DFT results

According to PBEsol+SOC, CoGa5U (P4/mmm) has a mean density of states in a window of roughly ±0.2 eV centred on EF of 0.833 states/eV per atom.
According to PBEsol+SOC, Co3Fe (Pm-3m) has a mean density of states in a window of roughly ±0.2 eV centred on EF of 1.128 states/eV per atom, a max. atomic spin moment ms of 2.499 μ_B and a maximum absolute site-resolved orbital moment m_orb of 0.073 μ_B.
At the r²SCAN level, AlNd2Ru2 (Immm) (at 5 GPa) shows a mean density of states in a window of roughly ±0.2 eV centred on EF of 0.645 states/eV per atom, a near-EF spin polarization of 19.55 % and a max. atomic spin moment ms of 2.799 μ_B.
At the r²SCAN level, CuRu2Zr3 (P4/mmm) shows a mean density of states in a window of roughly ±0.2 eV centred on EF of 0.567 states/eV per atom.
According to mBEEF, Ag3Al3Ti2 (Pmmm) (in the Ti2Zn3Al3 lattice) has a mean density of states in a window of roughly ±0.2 eV centred on EF of 0.678 states/eV per atom.
According to GGA-PBEsol, Nb5Se4 (I4/m) (biaxial ε∥ = +3%, (110) plane) has a mean density of states in a window of roughly ±0.2 eV centred on EF of 0.560 states/eV per atom, a strain energy per atom of 22.59 meV/atom and a ⟨σ∥⟩ (tension positive) of 6.312 GPa.
According to mBEEF, Mg2Pt2Si3 (C2/m) (on the lattice of Mg2Ni2Si3) has a mean density of states in a window of roughly ±0.2 eV centred on EF of 0.239 states/eV per atom.
At the N12 level, Fe2LuO5Sr (P4/mmm) shows a mean density of states in a window of roughly ±0.2 eV centred on EF of 0.572 states/eV per atom, a near-EF spin polarization of -48.12 % and a max. atomic spin moment ms of 2.533 μ_B.